First-principles data

C₉H₇As₃ (P1̄), at a pressure of 4 GPa / HSE06+D3(BJ) / computed band gap: 0.7 eV
Hg₄CoY₅ (P4/mmm), at a pressure of 0.5 GPa / HSE03 / net moment: 0.1 μB/atom